DFT results

Q: What does r²SCAN+rVV10 give for the band of the Si-O stretch of OH bonded to Si (mixed with the antisymmetric Si-O stretch of O bonded to two Si; the lower in wavenumber of 2 such; 2 modes per cell) at the reacting site after the step O-H* + O-SiMe2(NMe2)* → (O)2SiMe2* + HNMe2 (earlier: SiMe2(NMe2)2 binds at O-H and loses NMe2 as HNMe2) on amorphous SiO2 surface carrying 4.1 × 10¹⁴ OH/cm² (A_cell = 1.5 nm²) (remark: such values missed their lab check in r2SCAN+rVV10; one small patch, and a learned potential made the glass; the product may have lower forms)?
A: The harmonic vibrational frequency of the band's lowest mode is 964 cm⁻¹ and the highest harmonic frequency in the band is 984 cm⁻¹.

Q: What does r²SCAN+rVV10 give for the band of the Si-N stretch of NH2 bonded to Si (mixed with the motion of the slab's own bonds; the higher in wavenumber of 2 such; 3 modes per cell) at the reacting site after the step Ru(dmbd)(CO)3 → Ru(dmbd)(CO)2* + CO (dmbd = 2,3-dimethylbutadiene) on β-Si3N4(0001) surface terminated with 6.0 NH2 and 6.0 NH per nm² (A_cell = 1.5 nm²) (remark: such values missed their lab check in r2SCAN+rVV10; the product may have lower forms)?
A: The harmonic vibrational frequency of the band's lowest mode is 864 cm⁻¹ and the highest harmonic frequency in the band is 880 cm⁻¹.

Task: estimate the r²SCAN+rVV10 result for the band of the scissor of CH2 bonded to C and N (mixed with the antisymmetric deformation of CH3 bonded to C; 3 modes per cell) at the reacting site after the step Si-H* + Hf(NEt2)4 → Si-Hf(NEt2)3* + HNEt2 on dimerized Si(100) slab (2×1 reconstruction, one terminal H per dimer atom) (A_cell = 1.2 nm²) (remark: the product may have lower forms).
Answer: harmonic vibrational frequency of the band's lowest mode 1486 cm⁻¹ and highest harmonic frequency in the band 1503 cm⁻¹